Simulation summary

Within r2SCAN, from the Fermi surface, La3Sn2Si (space group C2/m) is found to have an average unscreened plasma frequency of 1.91 eV.
Au₄Tl₃Te₃ (space group P1̄) was studied in r2SCAN+rVV10, from the Fermi surface, where its average unscreened plasma frequency equals 2.90 eV.
Within r2SCAN, from the Fermi surface, IrLaSi (space group P2₁3) is found to have an average unscreened plasma frequency of 2.52 eV.
Within r2SCAN, from the Fermi surface, Zr2Fe3Be (space group P63/mmc) is found to have an average unscreened plasma frequency of 1.61 eV.
tugarinovite (molybdenum(IV) oxide) was studied in r2SCAN, from the Fermi surface, where its average unscreened plasma frequency equals 2.45 eV.
Ga₄ZnCoLu (space group P4/mmm) was studied in r2SCAN, from the Fermi surface, where its average unscreened plasma frequency equals 4.80 eV.
Within r2SCAN, from the Fermi surface, Y₂LaGe₆ (space group P4̄m2) is found to have an average unscreened plasma frequency of 3.97 eV.
L12 PtNi₃ (space group Pm3̄m) was studied in r2SCAN, from the Fermi surface, where its average unscreened plasma frequency equals 6.82 eV.
TaBS (space group P-3m1) was studied in r2SCAN+rVV10, from the Fermi surface, where its average unscreened plasma frequency equals 2.98 eV.
V₄Cu₃CaO₁₂ (space group Im3̄) was studied in r2SCAN, from the Fermi surface, where its average unscreened plasma frequency equals 2.03 eV.
Within r2SCAN, from the Fermi surface, PtLaGe (space group I4₁md) is found to have an average unscreened plasma frequency of 3.04 eV.
Ir₃ThSi₂ (space group P6/mmm) was studied in r2SCAN, from the Fermi surface, where its average unscreened plasma frequency equals 5.90 eV.
Within r2SCAN, from the Fermi surface, MnScSb (space group P6̄2m) is found to have an average unscreened plasma frequency of 1.67 eV.
Within r2SCAN, from the Fermi surface, PtYGe (space group Pnma) is found to have an average unscreened plasma frequency of 3.99 eV.
Within r2SCAN, from the Fermi surface, Dy₂SiTe (space group R3̄m) is found to have an average unscreened plasma frequency of 1.96 eV.
Within r2SCAN, from the Fermi surface, MoNaO₃ (space group Pnma) is found to have an average unscreened plasma frequency of 5.18 eV.